Calculated properties

monoclinic hafnium zirconate (space group Pc), Pt-on-Hf substitution, polar orthorhombic phase, Hf and Zr in alternate (001) planes, charge 0, atom: O with 1 Pt at 2.00 Å and 2 Zr at 2.04 to 2.21 Å, 2.0 Å from the defect; r²SCAN ΔSCF (remark: such values missed their lab check); oxygen 1s core-electron binding energy minus its value at the same site in the defect-free lattice: 0.46 eV; O 1s core-level binding energy shift relative to the average over O sites in the perfect crystal: 0.24 eV; initial-state O 1s binding-energy shift with respect to the corresponding site in the pristine crystal: 0.81 eV; final-state relaxation contribution to the O 1s BE shift from the perfect-lattice value at the same site: -0.35 eV
Ge-Si bond oxidation in an aqueous medium with ClO⁻ as the oxidant (SiGe represented by a GeH2(SiH3)-SiH3 cluster), 3 further explicit waters, etchant at 1 mol/L, one-step oxidation; r²SCAN-D4/SMD//B3LYP-D4 (remark: this method missed its lab check); G(reactant complex) − G(separated reactants) at 25 °C: 31.3 kJ mol⁻¹; Gibbs energy of the transition state relative to the separated reactants (Ge-O forms, Si-O forms, Ge-Si breaks and O-Cl breaks, 25 °C): 29.5 kJ/mol; Gibbs free energy of the product complex relative to the separated reactants at 25 °C: -363.8 kJ mol⁻¹
amorphous indium gallium zinc oxide with an atomic ratio of In:Ga:Zn = 1:4:1, O vacancy (charge +1; the missing O was bonded to 1 In, 2 Ga and 1 Zn; nearest metals In at 2.1 Å, Ga at 2.4 Å, Zn at 2.6 Å, Ga at 2.8 Å and Zn at 3.2 Å); r2SCAN (remark: not checked against measurements; a learned potential made the glass; this form is never the stable one in HSE06); In, Ga and H hyperfine-induced ESR width (SD of the full spectrum about its centre): 374.1 mT; standard deviation of the full EPR spectrum due to In, Ga and H hyperfine splittings excluding the largest-contributing nucleus: 20.0 mT; spin PR (fraction of the ~170-atom supercell): 0.039
conversion of MoO((CH3)3CN) adsorbed on Mo(110) into surface-bound Mo((CH3)3CN) and one oxygen adatom; harmonic transition-state theory on RPBE//rev-vdW-DF2 (remark: a ligand is bound by another atom than usual; the saddle has no imaginary mode on a rigid slab; the barrier may be too low, as DFT didn't follow the whole path; an earlier saddle may be higher); 200 °C forward rate constant, log10(k/s⁻¹): 9.5; 300 °C forward rate constant, log10(k/s⁻¹): 10.2; 400 °C forward rate constant, log10(k/s⁻¹): 10.7